formula  space group  system  functional  remark  result
HgIn₂Se₂Te₂  C2, #5  Al replacing In (site 1 of 2), 1-in-10 replacement  r2SCAN  -  unit-cell parameter a 8.594 angstrom; length of lattice vector b 11.97 angstrom; lattice parameter c 6.156 angstrom; average distance from the dopant site to its 4 nearest neighbors 2.530 angstrom; ΔV_atom/V_atom -1.162 %
Au₇In₆Sb₂  P3̄m1, #164  neutral O at an interstitial site, calculated in a cell of 45 atoms  r2SCAN  -  greatest distance moved by any host atom 0.574 angstrom
CdHgZn₂Te₄  I4̄, #82  -  LDA  -  hole effective mass m_h* harmonically averaged over directions 0.112 mₑ; shear modulus (VRH average) 17.65 GPa; VRH-averaged elastic modulus E 47.56 GPa; highest Γ-point phonon frequency of the simulation cell 198.3 1/cm; Hill-averaged Poisson ratio 0.347; longitudinal sound speed in the polycrystalline material 3.406 km s⁻¹
MgIn9Ga2  P4/mmm  Tl substituting for Ga, 1 in 4  SOGGA  doubtful: it includes the strain energy of another functional's geometry  substitutional energy 0.07 eV
MnAu8Cu2  C2/m  -  LDA  doubtful: it includes the strain energy of another functional's geometry  E_f 0.02 eV atom⁻¹
Na6OTe2  P-3m1  neutral Te interstitial, 27-atom cell  DD-r2SCANH  -  calculated largest energy gap near the Fermi level 3.013 eV; calculated HOMO-LUMO gap 3.013 eV
Cd₃SeTe₂  P6₃mc, #186  -  HISS  -  calculated largest energy gap near the Fermi level 1.457 eV; calculated HOMO-LUMO gap 1.457 eV
KGaH₂  Cmcm, #63  -  HISS  -  calculated E_g (direct) 2.060 eV
CoGa₄Al  I4/mcm, #140  neutral missing Co atom, 24-atom simulation cell, with respect to the elemental phases  r2SCAN+rVV10  -  formation energy E_f 1.77 eV
Ta₃Ni₄  I4/mmm, #139  -  PBEsol  -  E_f -0.29 eV atom⁻¹
Ir4Cu3O12  Im-3  Mn substituting for Ir, 1 in 8  HSE12s  doubtful: the cell isn't fully relaxed  electronic density of states near the Fermi level (within about 0.4 eV) 0.108 states/eV per atom; spin polarisation of the electronic states near the Fermi level -96.25 %; total magnetization of the cell 14 Bohr magnetons; maximum local spin moment 2.964 Bohr magnetons
ZrTi₃Fe₄H₄  Fmm2, #42  -  SOGGA11  -  electronic density of states near the Fermi level (within about 0.4 eV) 0.731 states/eV per atom; formation energy referenced to the Pmma phases of TiFeH and ZrFeH 15.74 meV/atom